Relaxed structures from a DFT study of Hf on Al's site next to Li on Al's site in AlN (P63mc)

They can include metastable forms and reference structures, such as a clean host or a free molecule. Learned potentials proposed many of the starting structures, and made any amorphous part.

A periodic cell (Al148HfLiN150, charge +1, net moment 2 μB), relaxed in DD-r2SCAN (23.6% exact exchange):
300
Lattice="15.468 0 0 -7.734 13.3956 0 0 0 14.8518" pbc="T T T"
Al 3.096 1.789 -0.001
Al 6.169 1.796 0.003
Al 9.209 1.832 0.041
Al 12.443 1.823 0.029
Al -1.537 4.475 0
Al 4.639 4.461 -0.001
Al 7.727 4.473 0
Al 10.828 4.47 0.002
Al -0.003 7.13 0
Al 1.549 9.745 0.029
Al -1.551 9.82 0.002
Al -3.104 12.504 0
Al -0.076 12.541 0.041
N 4.631 9.655 1.84
N 6.328 12.594 1.84
N 0.024 1.816 1.886
N 3.098 1.79 1.889
N 6.178 1.791 1.892
N 9.242 1.825 1.905
N 12.376 1.784 1.903
N -1.547 4.467 1.891
N 1.548 4.464 1.888
N 4.639 4.459 1.889
N 7.729 4.467 1.89
N 10.825 4.466 1.893
N -3.094 7.144 1.889
N -0.002 7.144 1.891
N 3.079 7.108 1.886
N 6.197 7.11 1.887
N 9.28 7.144 1.89
N -4.64 9.824 1.89
N -1.549 9.824 1.893
N 1.549 9.823 1.903
N 7.727 9.827 1.887
N -6.153 12.51 1.887
N -3.098 12.505 1.89
N -0.053 12.516 1.905
N 2.92 12.602 1.885
Hf 4.604 11.63 2.29
Al 1.558 0.9 2.475
Al 4.636 0.895 2.479
Al 7.712 0.905 2.5
Al 10.779 0.945 2.484
Al 13.962 0.952 2.487
Al 0.007 3.588 2.48
Al 3.093 3.572 2.476
Al 6.183 3.575 2.479
Al 9.27 3.599 2.492
Al 12.373 3.585 2.486
Al 1.536 6.237 2.48
Al 4.64 6.237 2.475
Al 7.741 6.242 2.48
Al -1.551 6.253 2.478
Al 10.828 6.256 2.476
Al -3.097 8.927 2.476
Al -0.012 8.925 2.486
Al 3.063 8.865 2.487
Al 6.215 8.874 2.475
Al 9.284 8.928 2.473
Al -4.629 11.608 2.48
Al -1.575 11.605 2.492
Al 1.477 11.625 2.484
Al 7.797 11.613 2.475
N 1.545 0.894 4.366
N 4.638 0.893 4.369
N 7.729 0.895 4.383
N 10.82 0.91 4.377
N 13.922 0.899 4.369
N -0.001 3.575 4.369
N 3.091 3.573 4.366
N 6.186 3.574 4.369
N 9.277 3.58 4.378
N 12.373 3.575 4.371
N -1.549 6.252 4.367
N 1.543 6.25 4.369
N 4.638 6.252 4.366
N 7.734 6.252 4.37
N 10.826 6.253 4.366
N -3.096 8.93 4.366
N -0.004 8.929 4.371
N 3.089 8.926 4.369
N 6.186 8.928 4.361
N 9.278 8.932 4.363
N -4.642 11.609 4.37
N -1.556 11.608 4.378
N 1.528 11.607 4.377
N 4.635 11.613 4.374
N 7.735 11.612 4.361
Al 0.006 1.793 4.959
Al 3.092 1.788 4.953
Al 6.179 1.79 4.958
Al 9.273 1.797 4.967
Al 12.372 1.793 4.961
Al -1.547 4.469 4.955
Al 1.547 4.465 4.956
Al 4.638 4.465 4.953
Al 7.728 4.469 4.959
Al 10.826 4.471 4.958
Al -3.096 7.145 4.953
Al -0.003 7.142 4.955
Al 3.09 7.136 4.959
Al 6.186 7.14 4.956
Al 9.28 7.146 4.952
Al -4.642 9.823 4.952
Al -1.553 9.821 4.958
Al 1.539 9.822 4.961
Al 4.639 9.806 4.963
Al 7.734 9.823 4.952
Al -6.184 12.506 4.956
Al -3.1 12.505 4.959
Al -0.014 12.504 4.967
Al 3.067 12.518 4.957
Al 6.202 12.512 4.963
N -0.001 1.787 6.845
N 3.092 1.787 6.842
N 6.183 1.788 6.845
N -1.547 4.466 6.843
N 1.546 4.465 6.843
N 4.639 4.466 6.842
N 7.731 4.467 6.846
N 10.827 4.468 6.845
N -3.095 7.145 6.842
N -0.001 7.144 6.843
N 3.092 7.145 6.845
N 6.185 7.147 6.844
N 9.28 7.146 6.841
N -4.642 9.823 6.841
N -1.549 9.822 6.845
N 4.639 9.824 6.844
N 7.731 9.825 6.842
N -6.191 12.503 6.844
N -3.097 12.504 6.846
N 3.09 12.504 6.846
N 6.186 12.503 6.844
N 9.279 1.788 6.855
N 12.374 1.785 6.851
N 1.547 9.824 6.851
N -0.003 12.502 6.855
Al 1.547 0.894 7.428
Al 4.637 0.894 7.429
Al 7.727 0.897 7.427
Al 10.826 0.894 7.435
Al 13.923 0.893 7.433
Al 0 3.574 7.428
Al 3.093 3.572 7.427
Al 6.184 3.574 7.429
Al 9.279 3.579 7.428
Al 12.374 3.577 7.426
Al 4.64 6.25 7.428
Al -1.549 6.252 7.427
Al 1.545 6.25 7.428
Al 7.734 6.254 7.427
Al 10.827 6.254 7.428
Al -3.097 8.929 7.428
Al -0.004 8.928 7.426
Al 3.094 8.928 7.433
Al 6.187 8.931 7.433
Al 9.28 8.931 7.426
Al -4.643 11.608 7.427
Al -1.553 11.607 7.428
Al 1.545 11.61 7.435
Al 4.639 11.61 7.431
Al 7.734 11.609 7.433
N 1.548 0.893 9.315
N 4.639 0.893 9.318
N 7.729 0.896 9.315
N 10.828 0.888 9.334
N 13.924 0.888 9.322
N -0.001 3.573 9.317
N 3.093 3.572 9.316
N 6.186 3.573 9.318
N 9.281 3.576 9.317
N 12.375 3.576 9.315
N 4.641 6.249 9.315
N -1.548 6.252 9.317
N 1.546 6.251 9.317
N 7.735 6.253 9.316
N 10.827 6.252 9.318
N -3.095 8.93 9.318
N -0.003 8.928 9.315
N 3.099 8.93 9.322
N 6.185 8.932 9.323
N 9.281 8.93 9.315
N -4.641 11.608 9.316
N -1.55 11.607 9.317
N 1.551 11.611 9.334
N 4.641 11.609 9.324
N 7.731 11.61 9.323
Al 0.005 1.787 9.898
Al 3.094 1.787 9.9
Al 6.182 1.789 9.901
Al 9.272 1.792 9.887
Al 12.383 1.793 9.887
Al -1.545 4.467 9.899
Al 1.548 4.464 9.899
Al 4.639 4.464 9.9
Al 7.732 4.468 9.898
Al 10.828 4.468 9.899
Al -3.094 7.144 9.901
Al -0.001 7.142 9.899
Al 3.095 7.139 9.898
Al 6.187 7.141 9.898
Al 9.281 7.145 9.9
Al -4.641 9.822 9.9
Al -1.55 9.821 9.899
Al 1.545 9.812 9.887
Al 4.642 9.826 9.917
Al 7.737 9.822 9.9
Al -6.185 12.504 9.898
Al -3.097 12.503 9.898
Al -0.01 12.507 9.887
Al 3.105 12.496 9.912
Al 6.186 12.499 9.917
N 0.007 1.789 11.787
N 3.096 1.787 11.79
N 6.186 1.786 11.793
N 9.272 1.789 11.779
N 12.383 1.793 11.777
N -1.545 4.466 11.79
N 1.549 4.464 11.789
N 4.641 4.463 11.79
N 7.733 4.464 11.788
N 10.829 4.464 11.792
N -3.093 7.144 11.792
N 0 7.142 11.79
N 3.094 7.137 11.787
N 6.188 7.136 11.785
N 9.283 7.143 11.79
N -4.638 9.822 11.79
N -1.545 9.823 11.792
N 1.544 9.812 11.777
N 4.641 9.825 11.814
N 7.74 9.82 11.788
N -6.18 12.505 11.785
N -3.093 12.504 11.788
N -0.007 12.508 11.779
N 3.104 12.496 11.839
N 6.186 12.501 11.814
Al 10.83 0.906 12.296
Al 1.536 11.601 12.296
Al 1.552 0.893 12.371
Al 4.639 0.893 12.372
Al 7.729 0.896 12.368
Al 13.929 0.902 12.362
Al 0.003 3.575 12.371
Al 3.094 3.572 12.373
Al 6.186 3.573 12.372
Al 9.279 3.577 12.367
Al 12.378 3.578 12.37
Al 1.546 6.247 12.371
Al 4.643 6.247 12.371
Al 7.737 6.249 12.37
Al -1.547 6.251 12.372
Al 10.828 6.252 12.375
Al -3.094 8.929 12.375
Al -0.004 8.924 12.37
Al 3.089 8.918 12.362
Al 6.199 8.918 12.366
Al 9.286 8.927 12.375
Al -4.637 11.608 12.37
Al -1.552 11.609 12.367
Al 7.75 11.605 12.366
Al 4.658 11.599 12.464
N 10.821 1.14 14.194
N 1.33 11.491 14.194
N 1.555 0.894 14.264
N 4.64 0.892 14.266
N 7.726 0.898 14.269
N 13.938 0.912 14.252
N 0.003 3.578 14.262
N 3.094 3.571 14.265
N 6.188 3.573 14.266
N 9.277 3.583 14.261
N 12.38 3.583 14.266
N 1.543 6.246 14.262
N 4.644 6.243 14.264
N 7.743 6.243 14.26
N 10.83 6.25 14.267
N -1.549 6.252 14.265
N -3.091 8.929 14.267
N -0.007 8.919 14.266
N 3.085 8.906 14.252
N 6.218 8.891 14.252
N 9.289 8.925 14.267
N -4.629 11.605 14.26
N -1.559 11.607 14.261
N 7.783 11.602 14.252
N 4.739 11.552 14.353
Al 0.022 1.798 14.846
Al 1.55 4.463 14.849
Al -3.094 7.144 14.85
Al 3.094 7.119 14.846
Al 6.198 7.121 14.847
Al 9.284 7.142 14.849
Al -4.637 9.822 14.849
Al 4.661 9.759 14.789
Al 7.742 9.818 14.838
Al -6.162 12.504 14.847
Li 3.11 12.493 14.772
Al 6.253 12.516 14.789

A periodic cell (Al148HfLiN150, net moment 1 μB), relaxed in DD-r2SCAN (23.6% exact exchange):
300
Lattice="15.468 0 0 -7.734 13.3956 0 0 0 14.8518" pbc="T T T"
Al 3.096 1.79 -0.001
Al 6.184 1.798 0
Al -1.543 4.47 -0.001
Al 4.64 4.46 -0.001
Al 7.733 4.468 0
Al -0.003 7.133 0
Al -1.547 9.825 0.001
Al 1.556 9.753 0.03
Al -3.098 12.508 -0.001
Al -0.058 12.552 0.033
N 4.63 9.636 1.843
N 6.336 12.601 1.84
N 0.026 1.819 1.886
N 3.099 1.79 1.89
N 6.179 1.791 1.892
N 9.247 1.823 1.893
N 12.376 1.788 1.895
N -1.544 4.471 1.894
N 1.549 4.464 1.889
N 4.638 4.458 1.891
N 7.727 4.468 1.893
N 10.825 4.47 1.89
N -3.094 7.147 1.89
N -0.002 7.142 1.893
N 3.078 7.103 1.889
N 6.199 7.106 1.889
N 9.28 7.146 1.891
N -4.64 9.825 1.891
N -1.549 9.824 1.894
N 1.547 9.814 1.906
N 7.725 9.828 1.888
N -6.149 12.511 1.888
N -3.096 12.506 1.89
N -0.047 12.513 1.903
N 2.934 12.572 1.955
Hf 4.616 11.617 2.285
Al 1.556 0.902 2.473
Al 4.64 0.896 2.476
Al 7.726 0.908 2.483
Al 10.784 0.94 2.46
Al 13.953 0.959 2.471
Al 0.006 3.588 2.478
Al 3.093 3.571 2.475
Al 6.186 3.573 2.476
Al 9.273 3.588 2.475
Al 12.372 3.578 2.47
Al 1.535 6.235 2.48
Al 4.64 6.235 2.476
Al 7.743 6.238 2.48
Al -1.552 6.252 2.477
Al 10.828 6.253 2.473
Al -3.097 8.928 2.476
Al -0.012 8.923 2.486
Al 3.062 8.861 2.489
Al 6.215 8.869 2.475
Al 9.283 8.929 2.472
Al -4.627 11.609 2.479
Al -1.569 11.608 2.488
Al 1.479 11.615 2.494
Al 7.796 11.618 2.472
N 1.546 0.894 4.366
N 4.638 0.893 4.368
N 7.729 0.894 4.374
N 10.821 0.912 4.369
N 13.923 0.899 4.362
N 0 3.576 4.369
N 3.091 3.573 4.367
N 6.185 3.574 4.368
N 9.277 3.581 4.369
N 12.374 3.578 4.364
N 1.543 6.249 4.371
N -1.549 6.253 4.367
N 4.638 6.251 4.368
N 7.734 6.252 4.371
N 10.827 6.255 4.365
N -3.097 8.931 4.367
N -0.005 8.927 4.373
N 3.088 8.923 4.373
N 6.188 8.925 4.363
N 9.278 8.933 4.364
N -4.641 11.609 4.37
N -1.557 11.608 4.376
N 1.52 11.599 4.386
N 4.644 11.604 4.378
N 7.738 11.611 4.361
Al 12.37 1.792 4.948
Al 10.826 4.469 4.949
Al 3.069 12.517 4.935
Al 0.002 1.791 4.954
Al 3.093 1.787 4.952
Al 6.183 1.789 4.953
Al 9.276 1.796 4.954
Al -1.55 4.467 4.951
Al 1.546 4.464 4.956
Al 4.639 4.463 4.952
Al 7.732 4.467 4.954
Al -3.096 7.145 4.952
Al -0.005 7.141 4.956
Al 3.09 7.135 4.96
Al 6.187 7.138 4.957
Al 9.281 7.145 4.951
Al -4.642 9.823 4.952
Al -1.553 9.822 4.957
Al 1.538 9.819 4.965
Al 4.64 9.805 4.964
Al 7.734 9.824 4.952
Al -6.184 12.506 4.955
Al -3.099 12.505 4.958
Al -0.014 12.505 4.965
Al 6.202 12.514 4.958
N -0.001 1.786 6.843
N 3.092 1.787 6.841
N 6.183 1.788 6.841
N 9.278 1.789 6.843
N 12.375 1.786 6.84
N -1.548 4.466 6.84
N 1.546 4.465 6.844
N 4.639 4.466 6.842
N 7.731 4.467 6.843
N 10.827 4.468 6.839
N -3.095 7.145 6.842
N -0.002 7.143 6.844
N 3.092 7.143 6.847
N 6.186 7.146 6.845
N 9.28 7.146 6.841
N -4.642 9.824 6.842
N -1.55 9.823 6.845
N 4.64 9.822 6.845
N 7.731 9.825 6.843
N -6.19 12.503 6.844
N -3.097 12.504 6.845
N 3.091 12.503 6.831
N 6.187 12.504 6.841
N 1.547 9.821 6.854
N -0.005 12.504 6.853
Al 1.546 0.895 7.427
Al 4.639 0.895 7.428
Al 7.731 0.898 7.425
Al 10.826 0.893 7.424
Al 13.919 0.894 7.431
Al -0.003 3.573 7.427
Al 3.093 3.572 7.427
Al 6.186 3.573 7.427
Al 9.281 3.575 7.425
Al 12.373 3.573 7.424
Al 1.544 6.25 7.429
Al 4.64 6.249 7.429
Al -1.55 6.25 7.428
Al 7.735 6.252 7.427
Al 10.827 6.251 7.427
Al -3.096 8.929 7.429
Al -0.004 8.928 7.429
Al 3.095 8.928 7.435
Al 6.186 8.931 7.435
Al 9.279 8.931 7.427
Al -4.643 11.609 7.428
Al -1.552 11.609 7.429
Al 1.548 11.613 7.43
Al 4.636 11.613 7.426
Al 7.731 11.611 7.434
N 1.547 0.894 9.315
N 4.64 0.894 9.317
N 7.731 0.897 9.31
N 10.828 0.889 9.314
N 13.922 0.889 9.319
N -0.001 3.573 9.315
N 3.093 3.572 9.316
N 6.186 3.573 9.315
N 9.282 3.574 9.312
N 12.373 3.574 9.311
N 4.641 6.249 9.316
N -1.548 6.251 9.317
N 1.546 6.251 9.317
N 7.735 6.252 9.315
N 10.827 6.252 9.317
N -3.095 8.93 9.318
N -0.003 8.929 9.316
N 3.099 8.93 9.323
N 6.184 8.933 9.325
N 9.28 8.931 9.316
N -4.641 11.609 9.317
N -1.55 11.608 9.316
N 1.552 11.613 9.327
N 4.64 11.61 9.318
N 7.73 11.611 9.324
Al 0 1.786 9.9
Al 3.093 1.787 9.902
Al 6.187 1.788 9.901
Al 9.281 1.787 9.898
Al 12.373 1.788 9.9
Al -1.55 4.464 9.901
Al 1.546 4.464 9.9
Al 4.641 4.464 9.901
Al 7.736 4.464 9.9
Al 10.828 4.464 9.903
Al -3.095 7.143 9.903
Al -0.002 7.142 9.901
Al 3.095 7.141 9.9
Al 6.188 7.142 9.9
Al 9.281 7.144 9.901
Al -4.641 9.823 9.902
Al -1.548 9.823 9.902
Al 1.546 9.819 9.889
Al 4.641 9.832 9.921
Al 7.735 9.823 9.903
Al -6.187 12.505 9.9
Al -3.095 12.504 9.9
Al -0.005 12.51 9.887
Al 3.105 12.507 9.921
Al 6.181 12.501 9.921
N 0.006 1.789 11.786
N 3.095 1.787 11.791
N 6.185 1.787 11.791
N 9.272 1.789 11.776
N 12.38 1.793 11.776
N -1.546 4.467 11.789
N 1.548 4.464 11.789
N 4.64 4.463 11.79
N 7.733 4.465 11.787
N 10.828 4.465 11.792
N -3.093 7.146 11.793
N 0 7.144 11.791
N 3.094 7.137 11.788
N 6.188 7.137 11.786
N 9.283 7.144 11.791
N -4.638 9.823 11.792
N -1.545 9.825 11.794
N 1.545 9.816 11.776
N 4.641 9.827 11.817
N 7.74 9.821 11.789
N -6.181 12.506 11.786
N -3.092 12.505 11.789
N -0.006 12.509 11.775
N 3.106 12.501 11.824
N 6.184 12.501 11.816
Al 1.547 11.613 12.302
Al 1.548 0.895 12.374
Al 4.642 0.895 12.375
Al 7.738 0.9 12.373
Al 10.827 0.913 12.413
Al 13.918 0.906 12.368
Al -0.001 3.574 12.372
Al 3.094 3.572 12.374
Al 6.189 3.573 12.374
Al 9.281 3.569 12.38
Al 12.374 3.57 12.382
Al -1.548 6.25 12.375
Al 1.545 6.248 12.372
Al 4.643 6.247 12.372
Al 7.737 6.247 12.373
Al 10.828 6.249 12.377
Al -3.092 8.93 12.377
Al 0 8.928 12.372
Al 3.089 8.922 12.363
Al 6.197 8.921 12.369
Al 9.285 8.928 12.377
Al -4.637 11.61 12.372
Al -1.546 11.613 12.37
Al 7.745 11.608 12.369
Al 4.643 11.611 12.478
N 10.818 1.03 14.232
N 1.332 11.487 14.191
N 1.552 0.897 14.266
N 4.641 0.896 14.268
N 7.727 0.906 14.267
N 13.932 0.918 14.252
N 0.005 3.581 14.262
N 3.094 3.573 14.266
N 6.184 3.577 14.266
N 9.265 3.599 14.265
N 12.389 3.597 14.27
N 1.543 6.246 14.264
N 4.643 6.243 14.266
N 7.741 6.246 14.262
N -1.545 6.256 14.267
N 10.83 6.255 14.267
N -3.089 8.932 14.269
N -0.003 8.921 14.268
N 3.085 8.901 14.253
N 6.22 8.887 14.253
N 9.289 8.928 14.269
N -4.627 11.608 14.262
N -1.554 11.611 14.263
N 7.783 11.605 14.253
N 4.746 11.538 14.368
Al 0.006 1.799 14.844
Al 9.296 1.801 14.844
Al 12.354 1.79 14.836
Al 1.548 4.462 14.849
Al 10.827 4.463 14.845
Al -3.093 7.144 14.849
Al 3.094 7.118 14.848
Al 6.199 7.119 14.848
Al 9.283 7.141 14.848
Al -4.636 9.824 14.849
Al 4.661 9.755 14.791
Al 7.739 9.822 14.838
Al -6.164 12.508 14.847
Al 6.246 12.526 14.787
Li 3.153 12.616 14.818

A periodic cell (Al148HfLiN150, charge -1), relaxed in DD-r2SCAN (23.6% exact exchange):
300
Lattice="15.468 0 0 -7.734 13.3956 0 0 0 14.8518" pbc="T T T"
Al 3.088 1.789 -0.001
Al -1.546 4.463 -0.001
Al 1.546 4.459 -0.001
Al 7.729 4.47 0
Al 6.189 7.138 0
Al -6.189 12.505 -0.001
N 1.56 9.628 1.841
N -0.163 12.612 1.841
N 0.008 1.791 1.893
N 3.087 1.791 1.892
N 6.156 1.823 1.889
N 9.271 1.796 1.899
N 12.405 1.825 1.893
N -1.54 4.468 1.893
N 1.547 4.457 1.892
N 4.636 4.463 1.891
N 7.729 4.472 1.896
N 10.829 4.471 1.892
N -3.092 7.146 1.892
N -0.012 7.105 1.89
N 3.11 7.099 1.889
N 6.19 7.137 1.896
N 9.282 7.145 1.892
N -4.639 9.825 1.892
N -1.537 9.83 1.889
N 4.644 9.811 1.899
N 7.739 9.822 1.892
N -6.182 12.507 1.893
N -3.135 12.512 1.89
N 6.235 12.511 1.893
N 3.236 12.585 2.007
Hf 1.567 11.621 2.251
Al 1.544 0.895 2.474
Al 4.629 0.903 2.473
Al 10.864 0.947 2.464
Al 13.925 0.896 2.467
Al 7.699 0.963 2.473
Al -0.001 3.57 2.474
Al 3.092 3.572 2.475
Al 6.179 3.59 2.479
Al 9.28 3.58 2.471
Al 12.382 3.585 2.473
Al -1.555 6.238 2.479
Al 1.549 6.237 2.473
Al 4.652 6.236 2.479
Al 7.737 6.254 2.477
Al 10.827 6.253 2.472
Al -3.094 8.93 2.471
Al -0.022 8.87 2.472
Al 3.136 8.866 2.473
Al 6.194 8.927 2.471
Al 9.281 8.93 2.472
Al -4.657 11.61 2.479
Al -1.61 11.621 2.472
Al 4.705 11.615 2.464
Al 7.749 11.611 2.473
N 1.549 0.894 4.368
N 4.639 0.895 4.368
N 7.728 0.902 4.365
N 10.831 0.924 4.375
N 13.924 0.895 4.367
N 0.001 3.574 4.368
N 3.094 3.573 4.369
N 6.186 3.577 4.372
N 9.279 3.581 4.366
N 12.378 3.584 4.369
N 4.644 6.248 4.372
N -1.548 6.253 4.371
N 1.548 6.25 4.368
N 7.737 6.253 4.369
N 10.829 6.256 4.366
N -3.091 8.932 4.364
N -0.003 8.923 4.362
N 3.098 8.922 4.365
N 6.194 8.925 4.366
N 9.285 8.93 4.366
N -4.64 11.609 4.371
N -1.555 11.611 4.362
N 1.533 11.602 4.364
N 4.668 11.598 4.375
N 7.745 11.607 4.369
Al 0 1.786 4.948
Al 10.829 4.469 4.949
Al 7.737 9.823 4.949
Al 3.114 12.515 4.905
Al 3.092 1.787 4.951
Al 6.183 1.792 4.956
Al 9.283 1.794 4.95
Al 12.379 1.795 4.951
Al -1.546 4.466 4.953
Al 1.546 4.464 4.951
Al 4.64 4.465 4.956
Al 7.735 4.469 4.952
Al -3.094 7.146 4.951
Al 0 7.139 4.955
Al 3.096 7.139 4.956
Al 6.191 7.144 4.952
Al 9.283 7.146 4.951
Al -4.64 9.823 4.951
Al -1.546 9.824 4.951
Al 1.548 9.809 4.952
Al 4.648 9.822 4.95
Al -6.186 12.504 4.953
Al -3.099 12.506 4.955
Al -0.012 12.511 4.952
Al 6.197 12.503 4.951
N 0.003 1.788 6.839
N 3.094 1.787 6.842
N 6.186 1.787 6.844
N 9.277 1.788 6.842
N 12.377 1.79 6.841
N -1.545 4.467 6.843
N 1.547 4.466 6.842
N 4.64 4.465 6.845
N 7.734 4.467 6.842
N 10.827 4.468 6.839
N -3.094 7.146 6.842
N 0.001 7.146 6.845
N 3.093 7.144 6.844
N 6.188 7.144 6.842
N 9.282 7.145 6.842
N -4.639 9.823 6.842
N -1.544 9.825 6.843
N 1.547 9.822 6.838
N 4.64 9.82 6.842
N 7.736 9.823 6.839
N -6.185 12.504 6.843
N -3.092 12.503 6.845
N -0.001 12.504 6.838
N 3.093 12.503 6.813
N 6.191 12.504 6.841
Al 1.545 0.894 7.427
Al 4.64 0.895 7.428
Al 7.735 0.893 7.431
Al 10.829 0.888 7.418
Al 13.922 0.894 7.424
Al 0 3.571 7.427
Al 3.093 3.572 7.428
Al 6.189 3.574 7.428
Al 9.282 3.573 7.426
Al 12.374 3.572 7.426
Al -1.548 6.252 7.428
Al 1.547 6.25 7.428
Al 4.642 6.252 7.428
Al 7.735 6.252 7.428
Al 10.827 6.251 7.428
Al -3.093 8.931 7.427
Al 0.004 8.933 7.434
Al 3.093 8.932 7.431
Al 6.188 8.932 7.426
Al 9.28 8.931 7.428
Al -4.641 11.609 7.428
Al -1.543 11.612 7.434
Al 1.554 11.614 7.421
Al 4.636 11.614 7.418
Al 7.733 11.609 7.426
N 1.546 0.894 9.315
N 4.638 0.894 9.315
N 7.732 0.888 9.319
N 10.827 0.886 9.308
N 13.923 0.894 9.307
N 0 3.572 9.315
N 3.093 3.572 9.316
N 6.187 3.573 9.315
N 9.281 3.574 9.312
N 12.372 3.573 9.312
N 1.546 6.249 9.315
N -1.548 6.252 9.316
N 4.641 6.252 9.315
N 7.734 6.252 9.316
N 10.827 6.251 9.317
N -3.094 8.931 9.316
N 0.004 8.933 9.324
N 3.088 8.932 9.319
N 6.188 8.931 9.312
N 9.28 8.931 9.317
N -4.641 11.609 9.316
N -1.543 11.612 9.324
N 1.548 11.611 9.312
N 4.634 11.613 9.308
N 7.734 11.608 9.312
Al -0.005 1.784 9.903
Al 3.091 1.786 9.903
Al 6.187 1.786 9.901
Al 9.285 1.784 9.901
Al 12.372 1.781 9.9
Al -1.55 4.462 9.902
Al 1.545 4.464 9.903
Al 4.64 4.466 9.901
Al 7.736 4.464 9.903
Al 10.827 4.462 9.905
Al -3.095 7.144 9.903
Al 0 7.143 9.901
Al 3.093 7.146 9.901
Al 6.187 7.148 9.903
Al 9.28 7.144 9.904
Al -4.642 9.824 9.903
Al -1.547 9.824 9.904
Al 1.55 9.836 9.925
Al 4.64 9.829 9.901
Al 7.73 9.825 9.905
Al -6.192 12.502 9.902
Al -3.095 12.504 9.901
Al 0.012 12.499 9.925
Al 3.09 12.501 9.934
Al 6.182 12.504 9.9
N 0.001 1.787 11.79
N 3.091 1.787 11.791
N 6.18 1.789 11.786
N 9.275 1.792 11.775
N 12.381 1.787 11.775
N -1.547 4.464 11.788
N 1.545 4.463 11.791
N 4.638 4.464 11.788
N 7.733 4.467 11.79
N 10.826 4.464 11.793
N -3.096 7.143 11.792
N -0.002 7.137 11.786
N 3.092 7.137 11.786
N 6.188 7.143 11.79
N 9.28 7.145 11.793
N -4.643 9.823 11.792
N -1.553 9.82 11.79
N 1.546 9.83 11.82
N 4.642 9.816 11.775
N 7.732 9.824 11.793
N -6.189 12.504 11.788
N -3.101 12.505 11.786
N 0.005 12.5 11.82
N 3.084 12.497 11.82
N 6.191 12.508 11.775
Al 1.542 0.892 12.377
Al 4.638 0.895 12.375
Al 7.738 0.906 12.369
Al 10.829 0.898 12.423
Al 13.913 0.889 12.379
Al -0.004 3.569 12.377
Al 3.092 3.572 12.375
Al 6.187 3.575 12.374
Al 9.281 3.565 12.386
Al 12.373 3.562 12.383
Al -1.55 6.245 12.375
Al 1.546 6.249 12.375
Al 10.826 6.247 12.38
Al 4.642 6.251 12.374
Al 7.732 6.251 12.379
Al -3.098 8.928 12.379
Al -0.006 8.923 12.371
Al 3.106 8.929 12.369
Al 6.181 8.934 12.386
Al 9.276 8.932 12.38
Al -4.647 11.611 12.375
Al -1.556 11.609 12.371
Al 4.645 11.609 12.423
Al 7.724 11.614 12.383
Al 1.558 11.616 12.496
N 10.826 1.036 14.237
N 4.763 11.538 14.237
N 1.548 0.896 14.268
N 4.633 0.898 14.267
N 7.716 0.923 14.252
N 13.929 0.898 14.267
N 0.003 3.573 14.268
N 3.093 3.572 14.266
N 6.18 3.582 14.263
N 9.262 3.597 14.273
N 12.389 3.596 14.267
N -1.553 6.244 14.263
N 1.547 6.243 14.267
N 4.644 6.241 14.263
N 7.733 6.251 14.269
N 10.826 6.253 14.269
N -3.1 8.927 14.27
N -0.032 8.884 14.254
N 3.11 8.901 14.252
N 6.199 8.902 14.273
N 9.281 8.929 14.269
N -4.65 11.609 14.263
N -1.603 11.606 14.254
N 7.761 11.612 14.267
N 1.422 11.538 14.387
Al 6.179 1.801 14.846
Al 9.301 1.785 14.839
Al 12.357 1.784 14.84
Al 4.638 4.464 14.85
Al 10.828 4.457 14.845
Al -3.095 7.14 14.848
Al -0.009 7.119 14.848
Al 3.102 7.13 14.846
Al 9.279 7.144 14.849
Al -4.646 9.825 14.848
Al -1.548 9.823 14.838
Al 1.538 9.753 14.788
Al 4.649 9.842 14.839
Al 7.727 9.828 14.845
Al -3.12 12.508 14.848
Al -0.065 12.531 14.788
Li 3.166 12.545 14.794
Al 6.176 12.49 14.84
Al -0.006 1.783 14.85
